Simulation summary

When the elementary step Ti(NH2)F4* → Ti(NH2)F3* + F* at the N/Ti-terminated (100) surface of TiN is calculated with RPBE//rev-vdW-DF2 (remark: this method puts whole depositions too far uphill), the reaction energy E_rxn, non-interacting separate adsorbates is -0.06 eV. We ran HSE06 on r2SCAN geometries on an O atom (neighbours Ga at 1.87 Å (which has 4 O), Zn at 1.90 Å (3 O), Zn at 1.99 Å (4 O), In at 2.36 Å (5 O); 2.94 Å from the defect) at an O vacancy (charge +2; the missing O was bonded to 1 Ga and 2 Zn; nearest metals Zn at 2.6 Å, Zn at 2.8 Å, Zn at 2.9 Å, Ga at 2.9 Å and Ga at 3.5 Å) in amorphous form of InGaZnO4 (remark: such values missed their lab check; a learned potential made the glass) and found that its ¹⁷O quadrupolar coupling constant C_Q is 2.24 MHz and its asymmetry parameter η of the electric field gradient tensor is 0.44. We ran r²SCAN on an O atom (bonded to 1 In and 3 Ga; 3.71 Å from the defect) at interstitial H (charge -1; as H on metal; nearest metals Zn at 1.6 Å, Ga at 2.6 Å, Ga at 2.7 Å, Ga at 3.1 Å and Ga at 3.1 Å) in amorphous In-Ga-Zn-O (In:Ga:Zn = 2:3:1) (remark: not checked against measurements; a learned potential made the glass; usually not the lowest form at this charge; without the cell's charged background, about 0.2 eV higher per unit of positive charge; with the core hole its sign may differ) and found that its initial-state contribution to the O 1s binding energy shift from the average over O atoms in the defect-free film is 0.43 eV and its initial-state O 1s core-level binding energy shift relative to the same atom in the defect-free structure is -0.20 eV. When w-CuI with a 180° domain wall on (21-30) (IDB* inversion domain boundary, kinks every 2½ unit cells, wall step by motion of these kinks) is calculated with HSE06 on r2SCAN+rVV10 geometries (remark: not checked against measurements; small changes of the gap are unreliable), the computed electronic band gap (of a single domain, on the supercell's k-mesh) is 2.63 eV, the computed electronic band gap (with the walls, on the supercell's k-mesh) is 2.58 eV, the VBM shift relative to a single domain is -0.04 eV and the Ec − Ec(single domain) is -0.09 eV.